First-principles data

According to PBEsol, intermetallic Zr4Zn3AgIn4 (Imm2) (remark: doubtful: the cell and its end members may not have kept one structure) has an excess enthalpy over a mechanical mixture of P63/mmc ZrAgIn and P63/mmc ZrZnIn of 2.296 meV/atom. At the HSE06 level, intermetallic Zr2ZnAgIn2 (P-6m2) (remark: doubtful: the cell and its end members may not have kept one structure) shows an excess enthalpy over a mechanical mixture of P63/mmc ZrAgIn and P63/mmc ZrZnIn of 0.476 meV/atom.